{"compound": "interstitial H near the interface of SiO2 on the polar faces of 4H-SiC (model 3)", "system": "2.3 Å into the 4H-SiC from interface 2, the C face, (000-1), of 4H-SiC against SiO2, bonded to 1 C at charge +1, bonded to 3 Si at charge -1", "method": "HSE06 hybrid DFT", "remark": "one site in one model", "M_tot (spin) for charge state +1 [Bohr magnetons]": 0.00, "d(H–C), shortest bond of the H atom, q = +1 [Å]": 1.085, "IAO-based partial atomic charge on H at total charge +1 [e]": 0.13}
{"compound": "gaseous ZrCl3(Me-amd)", "system": "name: trichloro(N,N'-dimethylacetamidinato)zirconium", "method": "G0W0@ωB97X-D3(BJ)//ωB97X-D3(BJ)", "remark": "not checked against measurements", "BE of occupied level 13 (levels counted from the highest, degeneracies grouped) [eV]": 15.1, "BE of occupied level 14 (levels counted from the highest, degeneracies grouped) [eV]": 15.5, "BE of occupied level 15 (levels counted from the highest, degeneracies grouped) [eV]": 16.5, "BE of occupied level 16 (levels counted from the highest, degeneracies grouped) [eV]": 17.1, "BE of occupied level 17 (levels counted from the highest, degeneracies grouped) [eV]": 18.1, "BE of occupied level 18 (levels counted from the highest, degeneracies grouped) [eV]": 21.9}
{"compound": "ruthenium monosilicide", "space_group": "Pm-3m", "system": "Cu_i migration", "method": "r2SCAN meta-GGA", "QTAIM charge of Cu in the ground-state configuration [e]": -0.85, "μ(Cu) in the lowest-energy state [Bohr magnetons]": 0, "defect relaxation volume in the ground state [Å³]": 22.3, "shortest Cu-Si distance in the lowest-energy state [Å]": 2.06, "shortest Cu-Ru distance in the lowest-energy state [Å]": 2.29}
{"compound": "pristine tantalum (110) substrate", "system": "surface Ta atom (bonded to 10 Ta, and to Ti of the adsorbate; 0.3 Å below the adsorbate-free surface's top heavy atom) beside the adsorbed product of the step TiCl3* → TiCl2* + Cl* (earlier: TiCl4 dissociates at its bond to Cl), coverage 0.81 per nm²", "method": "r²SCAN on r²SCAN+rVV10 geometries", "remark": "may be in another magnetic state; the product may have lower forms", "Ta Bader charge (ground state) [e]": -0.36, "QTAIM charge of Ta in the presence of the core hole, including the hole's charge [e]": -1.07}
{"compound": "reaction of HCl with Sn(OH)F2–OSn(OH)3 (model compound for SnO2) that cleaves the Sn–O linkage in aqueous solution", "system": "3 further explicit waters, etchant at 1 mol/L, its parts already together, a path on which the metal first binds the new group", "method": "LC-ωPBE-D3(BJ)/SMD//B3LYP-D4", "remark": "this method missed its lab check; the change with temperature is unreliable; the metal has fewer neighbors than in many solids, so may react far more easily than its film; the metal may hold too few waters; ωB97M-V's barriers on metals are below measured ones; forms with a further bridge, which can be much lower, were left out", "log10(k_Eyring/s⁻¹) per bond at 80 °C with 1 mol/L pre-associated etchant": 3.9}
{"compound": "Si2Cl6 adsorbate on a NiSi(111) slab with Ni/Si termination and 1.9 preadsorbed C5H5 per nm²", "system": "1.54 nm² cell", "method": "r²SCAN+rVV10//rev-vdW-DF2", "remark": "the same calculation in rev-vdW-DF2 missed its lab check on clean surfaces", "surface binding energy of the adsorbate, Eb (negative if bound) [eV]": -0.70}
{"compound": "hydroxylated α-Al2O3(0001), with 15.3 bridging OH per nm²", "system": "band of the Mo-O stretch of O bonded to Al and Mo (one mode per cell) at the reacting site before the step O-MoCl4* + H2O → O-MoCl3(OH)* + HCl (earlier: MoCl5 binds at O-H and loses Cl as HCl), 1.4 nm² cell", "method": "GGA-PBEsol", "remark": "not checked against measurements", "IR intensity per cell with the field normal to the surface [km/mol]": 110}
{"compound": "gaseous Hf(NMe2)2(NSi2H6)", "system": "name: bis(dimethylamido)(disilylamido)hafnium", "method": "ωB97M-V//ωB97X-D3(BJ)", "remark": "not checked against measurements", "adiabatic ionization energy (rearranged cation) [eV]": 5.00}
{"compound": "indium gallium oxide (amorphous, 1 In per 2 Ga)", "system": "Ga atom (bonded to 6 O; 3.15 Å from the defect) at interstitial H (charge -1; as H on metal; nearest metals In at 1.7 Å, In at 2.3 Å, Ga at 3.0 Å, In at 3.1 Å and Ga at 3.1 Å)", "method": "r2SCAN meta-GGA", "remark": "not checked against measurements; a learned potential made the glass; usually not the lowest form at this charge; without the cell's charged background, about 0.2 eV higher per unit of positive charge; with the core hole its sign may differ", "Ga 1s binding energy shift without final-state effects, relative to the Ga average in the defect-free film [eV]": -0.30, "initial-state chemical shift of the Ga 1s XPS binding energy from the same atom's defect-free value [eV]": -0.02}
{"compound": "In-Ga-Zn oxide (amorphous, 1:1:2 metal atomic ratio)", "system": "In atom (bonded to 6 O; 3.69 Å from the defect) at an O vacancy holding one H (charge +1; as H on metal; the missing O was bonded to 1 In, 1 Ga and 2 Zn; nearest metals Ga at 1.8 Å, Zn at 2.2 Å, In at 2.5 Å, Zn at 2.9 Å and Ga at 3.2 Å)", "method": "HSE06 on r²SCAN geometries", "remark": "such values missed their lab check, which had only other elements; a learned potential made the glass", "¹¹⁵In NQCC (C_Q) [MHz]": -175}
{"compound": "a free-standing (0001) film of 6 cation layers cut from wurtzite (P63mc) AlN", "system": "2×2 cell, with 1 × (N³⁻ added on the positive face and N³⁻ taken off on the negative face) per 33 Å² cell", "method": "PBEsol on r²SCAN+rVV10 geometries", "remark": "not checked against measurements; unsure, as the film's gap is nearly or fully closed in r2SCAN+rVV10; the bare film is only metastable", "per-pair energy of adding charges to the surfaces of the bare film (negative means energetically favourable) [eV]": -1.657}
{"compound": "dissociation of adsorbed Al(CH3)2Cl into adsorbed Al(CH3)2 and Cl on the I-covered, Al-terminated Al3Ta(110) surface (5.7 I nm⁻²)", "system": "1.4 nm² cell", "method": "rev-vdW-DF2", "remark": "this method missed its lab check on clean surfaces' barriers; the layer rearranges into a higher form than its reference, and a lower one may exist; the clean surface was searched harder than the layer; it binds differently on the clean surface; the clean surface's value is doubtful", "transition-state destabilisation relative to the clean surface, both energies referenced to the gas (positive = less stable) [eV]": 0.56}
{"compound": "a single Y adatom on Cu(111)", "method": "RPBE", "remark": "the same calculation in r2SCAN+rVV10 missed its lab check on barriers", "minimum activation energy for surface diffusion by hopping [eV]": 0.013}
{"compound": "tantalum diboride", "space_group": "P6/mmm", "system": "indium on the boron site (In_B)", "method": "r2SCAN meta-GGA", "In Bader charge [e]": -0.39, "magnetic moment on the In atom [Bohr magnetons]": 0, "trace of the relaxation volume tensor [Å³]": 19.8, "minimum In-B distance [Å]": 2.08, "minimum In-Ta distance [Å]": 2.64}
{"compound": "ruthenium metal", "space_group": "P63/mmc", "system": "S–vacancy complex, S next to 9 Ru", "method": "r2SCAN meta-GGA", "remark": "rough, from a coarse k-mesh", "trace of the relaxation volume tensor [Å³]": 1.7}
{"compound": "Sc-doped rocksalt ZnO with Sc on 12.5% of cation sites and charge-compensating cation vacancies on 6.25%", "system": "stress-free, one quasi-random Zn39Sc6O48 cell", "method": "DFT-LDA", "remark": "the same calculation in r2SCAN+rVV10 missed its lab check", "total energy relative to the wurtzite structure [meV per formula unit]": 52.2}
{"compound": "rutile (titania)", "system": "fluorine–fluorine complex (F_O–F_O), charge 0, spin 1, about C2 symmetry, nucleus: F with 3 Ti at 2.12 to 2.14 Å, part of the defect, 4.06 Å from the atom with the most spin, mean of 2 alike", "method": "PBEsol on HSE06 geometries", "remark": "in a test radical the isotropic part was over 25% off the all-electron value", "¹⁹F isotropic hyperfine interaction A_iso [MHz]": -0.10, "anisotropic ¹⁹F hyperfine constant b (A∥ = a + 2b) [MHz]": 0.27}
{"compound": "Si-O bond breaking by H2O, with assistance from HF, in the water-solvated Si(OH)2F-OSi(OH)3 cluster model of SiO2", "system": "3 further explicit waters, etchant at 1 mol/L, associative path", "method": "ωB97M-V/SMD//B3LYP-D4", "remark": "this method missed its lab check", "Gibbs energy of activation at 25 °C taken as the largest increase from the reactants or any preceding minimum [kJ mol⁻¹]": 60.1, "log₁₀(k_TST/s⁻¹) per bond (25 °C, [etchant] = 1 M)": 2.3, "log_10 of the second-order transition-state theory rate constant per bond in M⁻¹ s⁻¹ (25 °C, dilute limit)": 2.3}
{"compound": "Cl-substituted 2H-MoS2 (P63/mmc, 1% of S replaced, N_Cl = 3.7×10²⁰ cm⁻³)", "system": "bulk layered crystal, periodic array of neutral dopants, at the undoped r2SCAN+rVV10 lattice, site symmetry m", "method": "r²SCAN+rVV10", "remark": "not checked against measurements; another form is close in energy, and other methods may prefer it", "avg. NN bond length at the Cl atom [Å]": 2.567, "shortest Cl nearest-neighbor distance [Å]": 2.486, "longest bond length around Cl [Å]": 2.730, "Cl off-center displacement [Å]": 0.23, "magnetic moment per dopant atom [Bohr magnetons]": 1, "mean NN distance dNN of the replaced atom (undoped host) [Å]": 2.405}
{"compound": "dissociation of adsorbed SiCl3I to adsorbed SiCl2I and Cl on Sc/Si-terminated ScSi(010) (unit cell with c < a < b)", "method": "RPBE//rev-vdW-DF2", "remark": "it probably has a faster way to split; only an estimate, as no saddle converged; a reactant or product has no intact minimum", "transition-state level on the energy profile, with the gas-phase reactant as zero [eV]": -0.02}
{"compound": "zinc blende ZnSe", "system": "carbon on the zinc site (C_Zn), neutral", "method": "GGA-PBEsol", "remark": "from a small supercell, whose images affect the defect strongly", "nearest-neighbor C–Se distance (4 Se atoms) [Å]": 2.28, "stretching force constant between carbon and each of its 4 nearest selenium atoms [eV/Å²]": 1.7}
{"compound": "orthorhombic perovskite lead zirconium oxide", "space_group": "Pbam", "system": "fluorine on the oxygen site (F_O), on the 4g site with 2 Zr + 1 Pb neighbours at a mean 2.21 Å", "method": "r2SCAN meta-GGA", "Bader charge of the F atom in charge state +1 [e]": -0.84, "Bader charge of the F atom in charge state -1 [e]": -0.85}
{"compound": "polar Pca2₁ ZrO2 with cation-site fractions of 6.25% La and 6.25% Nb", "system": "(001) film at -2% biaxial strain, one quasi-random Zr28La2Nb2O64 cell, uniform polarization reversal with the polar and spacer layers swapping roles", "method": "HSE06 on r²SCAN+rVV10 geometries", "remark": "not checked against measurements", "polarization switching barrier [meV per formula unit]": 26.2}
{"compound": "rhodium aluminide", "space_group": "Pm-3m", "system": "calcium on the rhodium site (Ca_Rh), rich limits set by the pure elements or spontaneous vacancies, ignoring other compounds", "method": "RPBE on r²SCAN geometries", "remark": "not checked against measurements; may not be converged with the cell's size", "solution energy of Ca under Rh-rich conditions, relative to bulk Ca [eV]": 3.84, "solution energy of Ca under Al-rich conditions, relative to bulk Ca [eV]": 2.25}